First-principles data

TiSi in Pnma, N interstitial migration, highest-lying saddle-point configuration for nitrogen migration in the [010] direction, with 1 Si and 2 Ti beside the migrating atom
functional: r2SCAN
shortest N-Si interatomic distance: 1.68 Å
shortest N-Ti interatomic distance: 1.86 Å
N offset from the nearest ideal Si position: 1.23 Å
N jump distance: 1.80 Å